First-principles data

r²SCAN predicts that AgIn3As2Te2 (space group P-4m2) has a bulk modulus B0 of 49 GPa.
In the lab, FeCr2O4 (spinel, Fd-3m) shows a saturation moment per atom of 0.11 μB. r2SCAN+U predicts that tetragonal spinel iron(II) chromite has a magnetization M of 0.29 μB per atom.
the RPA on formation and cohesion (on r2SCAN's orbitals) gives NbCuGe (space group Pnma) a compound formation energy from RPA total energies of -0.35 eV atom⁻¹ and a cohesive energy in the random-phase approximation of 5.04 eV atom⁻¹.
PBEsol predicts that Sc₆Mg₂N (space group Fm3̄m) has a calculated energy band gap of 0.00 eV.
r²SCAN gives La2Pd4Si3P (space group P4mm) a ΔEf of -1.01 eV atom⁻¹.
r²SCAN gives the (011) surface of Na₃BiO₄ (space group P2/c) a surface energy γ of 0.68 J m-2.
r2SCANh predicts that zinc azide (space group C2) has an average volume per atom of 14.1 Å³ per atom.
r²SCAN gives the (102) surface of Ti₄AgIn (space group P4/mmm) a work function φ of 4.06 eV.
r2SCAN+U gives InRhF₆ (space group R3̄) a ΔEf of -2.31 eV atom⁻¹.
r2SCAN+U gives La₄Co₃O₉ (space group Pnma) a bulk modulus B0 of 114 GPa.
r²SCAN gives Ca₄GeN₄ (space group P1̄) a shear elastic modulus of 45 GPa and an elastic modulus (E) of 116 GPa.
r²SCAN predicts that BaAg₈Al₄ (space group I4/mmm) has a mass density of 7.53 g/cm³, an energy relative to competing phases of 33 meV atom⁻¹, an E_coh per atom of 3.17 eV atom⁻¹ and a density of states at the Fermi energy of 0.33 per eV per atom.
PBEsol with the coupling to phonons predicts that dizirconium silicide (space group I4/mcm) has a Sommerfeld coefficient of 3.88 mJ/(mol K²).
r2SCAN+rVV10 gives ordered Cs₀.₇₅K₀.₂₅S (space group Pmm2) an average volume per atom of 39.5 Å³ per atom.
the Boltzmann equation for a metal (on r2SCAN's electron-phonon coupling, with PBEsol's spin-orbit correction) predicts that Sr₂ZrPt₇Ge₃ (space group I4̄m2) has a r2SCAN electron mean free path at 300 K, including any spin-orbit correction of 6.1 nm, an electron-phonon resistivity ρe-ph at T = 300 K of 55.53 micro-ohm cm, a r2SCAN square-wire resistivity ρ (w = 8 nm, T = 300 K, any SOC correction included) of 55.1 micro-ohm cm, a Drude relaxation time at 300 K (r2SCAN, with any spin-orbit correction) of 11.7 fs, a resistivity anisotropy ρ_max/ρ_min (r2SCAN, with any spin-orbit correction) of 5.33 and a r2SCAN electron-phonon resistivity at 300 K in the lowest-resistivity direction, including any SOC correction of 40.49 micro-ohm cm.
r2SCAN+rVV10 predicts that Sc₅SbTe₄ (space group R3̄m) has a shear elastic modulus of 40 GPa and an elastic modulus (E) of 101 GPa.